r2SCAN predicts that Hf₃O₈Sr₂ (C2/m) (external pressure of 4.5 GPa) has a lattice parameter a of 11.64 angstrom, a cell parameter along the b axis of 6.458 angstrom, a length of lattice vector c of 5.407 angstrom, a mass per unit volume of 7.330 g/cc, a mean NN distance of 2.110 angstrom and a minimum first-shell distance around Hf of 2.027 angstrom.
r2SCAN predicts that CdLi₂S₄Sn (I4̄2m) (-1.5% equibiaxial strain in (001)) has a softest optical mode frequency at q = 0 (negative if unstable) of 72.22 cm⁻¹, a ⟨ε∞⟩ of 4.665, an isotropically averaged refractive index n(λ → ∞) of 2.160 and a ne − no of -0.077.
PBEsol gives SnGe2S6 (Fdd2) a calculated lowest direct bandgap of 2.243 eV.
BLYP gives K₃NaSe₄Zn₂ (Cm) a CBM effective mass of 0.23 m_e.